compound  symmetry  theory  bulk modulus [GPa]
Ta4NbGe3  I4/mcm  SevenNet-l3i5 (machine-learned potential)  193